Sc3RuPt2 (space group P4/mmm) by r²SCAN => formation energy per atom -1.1 eV atom⁻¹
Ag₂Mn (space group P4/nmm), in the TiAg₂ lattice by HSE06 (remark: doubtful; without LO-TO splitting) => highest phonon wavenumber at q = 0 (without LO–TO splitting) 191 cm^-1
BrClV (space group P3m1) by LDA (remark: not the ground state) => V/N 21 Å³ per atom
PtPd2Cu (space group P4/mmm) by r²SCAN => density of states N(E) averaged over approximately E_F ± 0.2 eV 0.893 states/eV per atom, average v_F 4.063 10⁵ m/s, directionally averaged bare plasma frequency 6.780 eV, intraband plasma frequency ω_p (E ∥ ab) 6.591 eV, c-axis unscreened plasma energy 7.142 eV, direction-averaged resistivity scaling figure of merit (ρ_0λ) 6.214 10⁻¹⁶ Ω m²
MnNiO2 (space group Cmmm), on the lattice of MgNiO2 by HSE06 (remark: doubtful) => calculated E_gap 1.1 eV
InNiPt₂ (space group P4/mmm) by r2SCAN+SOC => net magnetization 0.2 μ_B/atom
As₅Ga₄In (space group Imm2) by HLE16 => electron effective mass 0.03 m_0
MgNSbSr₂ (space group P4/mmm) by PBEsol => V/N 24 Å³ per atom
NiO₃Zr (space group R-3), under biaxial strain of +1% in the (10-10) plane by HSE06 => net magnetization 0.4 μ_B/atom
HgMgSe₂ (space group P-4m2), under biaxial strain of +2.4% in the (001) plane by r²SCAN => out-of-plane strain normal to (001) -3.736 %
C₂Ge₂Pb₃Sn (space group Pmm2), ε_biax = +1.6% in the (001) plane, all other strains zero by PBEsol (remark: without LO-TO splitting) => highest phonon wavenumber at q = 0 (without LO–TO splitting) 451 cm^-1
Ni₆TaV (space group Cmmm), +3% [100] uniaxial strain, lateral dimensions fixed by LDA (VWN) => density of states N(E) averaged over approximately E_F ± 0.2 eV 0.573 states/eV per atom
Br₂GeI (space group C2/m), under 2 GPa pressure by r2SCAN+D3(BJ) => V/N 33 Å³ per atom
GaIn₃P₂Sb₂ (space group Cm), under 2 GPa pressure by HSE06 => calculated E_gap 0.5 eV
CoRuSc₄ (space group I422) by PET-OMat-S (machine-learned potential) => G_Hill 20.95 GPa, modulus of elasticity (Hill average) 58.14 GPa, second-order elastic constant C11 125.7 GPa, second-order elastic constant C12 82.06 GPa, second-order elastic constant C13 52.24 GPa, second-order elastic constant C33 153.5 GPa
Al₄Co₃Ir (space group P4/mmm) by PBEsol => density of states N(E) averaged over approximately E_F ± 0.2 eV 0.465 states/eV per atom, G_Hill 118.8 GPa, modulus of elasticity (Hill average) 299.1 GPa, second-order elastic constant C11 316.1 GPa, second-order elastic constant C12 165.3 GPa, second-order elastic constant C13 136.6 GPa
ScLaRu2Sn2 (space group P4mm) by HSE06 (remark: doubtful: it includes the strain energy of another functional's geometry) => formation energy per atom -0.7 eV atom⁻¹
Si₂Sn₃ (space group I4₁/amd) by PBEsol => formation energy per atom 0.1 eV atom⁻¹
GaInTe₄Zn (space group I-4) by PET-OMAD-S (machine-learned potential) (remark: without LO-TO splitting) => highest phonon wavenumber at q = 0 (without LO–TO splitting) 215 cm^-1
Ga3Al2Sb5 (space group R3m) by HSE06 => calculated lowest direct band-gap energy E_dir 0.955 eV; vs observed: Al0.4Ga0.6Sb (alloy, F-43m): band gap 1.16 eV (300 K, cast ingot, p-type 8.6e17 to 2.8e18 cm-3, optical)
AgBa₂Cu (space group R3m), under biaxial strain of -1% in the (11-20) plane by r²SCAN => lowest optical phonon frequency at Γ (imaginary shown as negative) 44.84 cm^-1
BiCoS₄ (space group C2/m) by LDA (remark: doubtful: it includes the strain energy of another functional's geometry) => formation energy per atom -0.3 eV atom⁻¹
Mo₂S₅Se₃W₂ (space group Cm) by LDA => V/N 18 Å³ per atom
Ga2B4As3Sb3 (space group P3m1), +1% biaxial strain in the (0001) plane by PET-OMat-S (machine-learned potential) => strain energy 2.293 meV atom⁻¹, average in-plane stress (tensile positive) 1.870 GPa